Computed values

With PBE, we obtain for WMoN2 (P3m1) (+3% biaxial strain in the (10-10) plane) a lattice constant c of 6.542 Å, a density of 10.51 g/cm³, a mean distance to the nearest neighbour of 2.050 Å, a shortest distance from W to its first shell of neighbours of 2.036 Å, a longest distance from W to its first shell of neighbours of 2.097 Å and a strain normal to the (10-10) plane of -3.273 %.
With PBEsol, we obtain for gray antimony (Sb) (-2.25% biaxial strain in the (10-10) plane) a lattice constant c of 10.80 Å, a density of 6.955 g/cm³, a mean distance to the nearest neighbour of 2.911 Å, a shortest distance from Sb to its first shell of neighbours of 2.911 Å, a longest distance from Sb to its first shell of neighbours of 3.248 Å and a strain normal to the (10-10) plane of 1.911 %. Experiment gives unstrained Sb (alpha (grey), rhombohedral, R-3m) a density of 6.68 g/cm³ (298 K). Experiment gives unstrained Sb (trigonal, R-3m) a = 4.307, c = 11.273 Å.